Computed values

tetragonal SrRh₂Sb₂ (space group I4/mmm, tetragonal) by GGA-PBEsol => mass per unit volume 7.99 g/cc, DOS at E_F 0.97 per eV per atom
tetragonal TiPd₂ (space group I4/mmm, tetragonal) by GGA-PBEsol => mass per unit volume 9.68 g/cc, DOS at E_F 0.69 per eV per atom
orthorhombic Lu(BF₄)F₂ (space group Pnma, orthorhombic) by r²SCAN => mass per unit volume 4.81 g/cc, energy above the lowest-energy combination of other phases 16 meV atom⁻¹, cohesive energy per atom 5.68 eV/atom
Cs2ZrI3Cl3 (space group R3m) by r2SCAN+rVV10 => mass per unit volume 4.07 g/cc, energy above the lowest-energy combination of other phases 28 meV atom⁻¹, cohesive energy per atom 3.67 eV/atom
monoclinic Cs₃Sn₂H₄F₇ (space group C2/m, monoclinic) by r2SCAN+rVV10 => mass per unit volume 3.56 g/cc, energy above the lowest-energy combination of other phases 117 meV atom⁻¹, cohesive energy per atom 3.53 eV/atom
half-Heusler TiPtSb by r2SCAN+rVV10 => mass per unit volume 10.09 g/cc, energy above the lowest-energy combination of other phases 112 meV atom⁻¹, cohesive energy per atom 5.33 eV/atom, DOS at E_F 0.94 per eV per atom
tetragonal ScPdH (space group P4/nmm, tetragonal) by GGA-PBEsol => mass per unit volume 6.79 g/cc, DOS at E_F 0.36 per eV per atom
tetragonal NaPt₂In (space group I4/mmm, tetragonal) by r²SCAN => mass per unit volume 13.01 g/cc, energy above the lowest-energy combination of other phases 103 meV atom⁻¹, cohesive energy per atom 4.13 eV/atom, DOS at E_F 0.27 per eV per atom